DFT results

compound	space group	theory	compression modulus [GPa]
Al2S3 (aluminum sulfide)	P-3m1, #164	PET-OMat-S+D3(BJ) (machine-learned potential)	50
MgCd5Se5Te	Cm, #8	PET-MAD-S 1.6 (machine-learned potential)	45